| Crystal | System | Theory | Quadrupolar coupling constant of ⁹¹Zr [MHz] | Voronoi atomic spin population ρ [electrons] |
|---|---|---|---|---|
| monoclinic ZrO2 | substitutional strontium impurity at the zirconium site adjacent to a substitutional nitrogen impurity at the oxygen site (Sr_Zr–N_O), charge +2, spin 1/2, on the O site with 3 Zr at a mean 2.09 Å, about C1 symmetry, nucleus: Zr with 7 O at 2.01 to 2.35 Å, 3.15 Å from the atom with the most spin | r2SCAN on HSE06 geometries | -37.9 | 0.011 |